First-principles data

## Hf4Ru3Co [Pmmm], +0.5% biaxial strain in the (001) plane
DFT-PBEsol results
average volume per atom: 16 Å³ per atom

## C1 O2 [#62], started as Pnma
HSE06+D3 results
calculated Eg^dir: 8.437 eV

## Pd8Sn2Bi [C2/m]
BEEF-vdW results
calculated bandgap energy: 0.0 eV

## Al5MoRh4 [P4/mmm]
DFT-PBEsol results
polycrystalline transverse sound velocity: 3.404 km s⁻¹
elastic Debye temperature θD: 475.8 K

## Pd6SbTe2 [I4mm], +1% biaxial strain in the (001) plane, other dimensions held
DFT-HSE06 results
average DOS within approximately ±0.2 eV of the Fermi level: 0.331 states/eV per atom
strain energy: 2.322 meV per atom
avg. in-plane stress (+ = tension): 1.886 GPa

## Ba2 Hf1 S4 [#55]
GLLB-SC results
hole effective mass (harmonic mean over directions): 0.730 m_0

## alpha-Mg2P2O7 [P21/c]
DFT-r2SCAN results
average electronic part of the relative permittivity: 2.593
directionally averaged long-wavelength refractive index: 1.610
expt.: refractive index = 1.602

## Ag2 Br2 Cd1 I2 [#1]
DFT (LDA) results
average volume per atom: 31 Å³ per atom